{"formula": "amorphous HfO2 with 6.7 OH/nm²", "case": "reaction O-H* + Y(MeCp)3 → O-Y(MeCp)2* + MeCpH (Y(MeCp)3 = tris(methylcyclopentadienyl)yttrium) at a full inhibitor layer of aniline (bound by aniline + OH* → C6H6N* + H2O; 4.2 per nm²), in-plane cell area 1.19 nm², pressure of the gas 10 Pa", "xc": "transition-state theory on rev-vdW-DF2//r2SCAN+rVV10", "remark": "not checked against measurements; a surface atom is drawn up, over an unknown barrier; from a constrained structure, not a true saddle; one patch of a glass that a learned potential made; the final products' energy is unknown; with estimated vibrations", "log10 of the net rate per site in s⁻¹, ignoring competing reactions (150 °C)": -32.8, "log10 of the net rate per site in s⁻¹, ignoring competing reactions (250 °C)": -27.2, "log10 of the net rate per site in s⁻¹, ignoring competing reactions (350 °C)": -23.3}